Within PBE, GaAlBAs3 (P3m1) (+1.6% biaxial strain in the (0001) plane) is found to have a lowest zone-centre optic mode frequency (negative when imaginary) of 61.03 cm-1. Ba2CaWS6 (I4/m) (+3% biaxial strain in the (100) plane) was studied in vdW-DF2, where its strain energy equals 12.30 meV per atom and its avg. in-plane stress (+ = tension) equals 2.358 GPa.